Computed values

r²SCAN+rVV10 gives a shorted capacitor of wurtzite Al0.67Sc0.33N (0001) on Pt(111) and under Hf-ended HfN(111) (8 cation planes thick, ordered alloy with zigzag chains of the rarer cation, fcc Pt and rock-salt HfN strained to fit the film, abrupt single-domain model, polarized away from the top interface, planes counted from the interface that the polarization points away from) (remark: not checked against measurements) a Bader charge averaged over the cations in cation plane 1 of 2.20 e, a Bader charge averaged over the cations in cation plane 2 of 2.22 e, a Bader charge averaged over the cations in cation plane 3 of 2.23 e, a Bader charge averaged over the cations in cation plane 4 of 2.23 e, a Bader charge averaged over the cations in cation plane 5 of 2.23 e and a Bader charge averaged over the cations in cation plane 6 of 2.23 e. r²SCAN+rVV10 predicts that an MFM capacitor at V = 0 (film: Pca21 Hf0.5Zr0.5O2 (001), both electrodes: TiN (111) with Ti termination) (8 cation planes thick, ordered alloy, rock-salt TiN strained to fit the film, single domain, polarization counted from cubic fluorite, with Si in place of all the outermost cations at its top interface, polarized toward the top interface, planes counted from the interface that the polarization points away from) (remark: not checked against measurements; an interface reacted) has a Bader charge averaged over the cations in cation plane 1 of 2.19 e, a Bader charge averaged over the cations in cation plane 2 of 2.67 e, a Bader charge averaged over the cations in cation plane 3 of 2.67 e, a Bader charge averaged over the cations in cation plane 4 of 2.67 e, a Bader charge averaged over the cations in cation plane 5 of 2.67 e and a Bader charge averaged over the cations in cation plane 6 of 2.67 e.